Calculated properties

We ran harmonic transition-state theory on RPBE//rev-vdW-DF2 on the reaction Ru(EtCp)2* → Ru(EtCp)* + (EtCp)* on Ru(0001) (remark: the path may rise further; only an estimate, as no saddle converged) and found that its log₁₀(k_−1/s⁻¹), reverse step, per site with θ = 1 for each reacting adsorbate, T = 300 °C is -17.8 and its log10 of the reaction probability per gas-surface collision at 300 °C is -26.2.
When the loss of one F atom from adsorbed SiF2 to the Mo(110) surface, leaving SiF* and F*, at an oxygen precoverage of 10.7 atoms per nm² (slab area 1.12 × 10⁻¹⁴ cm² per cell) is calculated with harmonic transition-state theory on optB88-vdW//rev-vdW-DF2 (remark: the same calculation in rev-vdW-DF2 missed its lab check on clean surfaces' barriers; the layer has a lower arrangement that the search missed; the layer rearranges into a higher form than its reference, and a lower one may exist), the log₁₀(k_−1/s⁻¹), reverse step, per site with θ = 1 for each reacting adsorbate, T = 300 °C is 3.5.
When the reaction SiBrCl* → SiBr* + Cl* on Si-terminated tetragonal MoSi2(112) is calculated with harmonic transition-state theory on r2SCAN+rVV10//rev-vdW-DF2 (remark: the same calculation in rev-vdW-DF2 missed its lab check on barriers; the surface itself rearranges), the log₁₀(k_−1/s⁻¹), reverse step, per site with θ = 1 for each reacting adsorbate, T = 300 °C is 6.1.